LDA predicts that Sn2Ge3Se2Te2S (space group #8) (remark: doubtful: it includes the strain energy of another functional's geometry) has an energy of mixing ΔE_mix (reference states: Sn2Ge3Se2Te3 and Sn2Ge3Se2S3, both in space group Cm) of 21.81 meV atom⁻¹.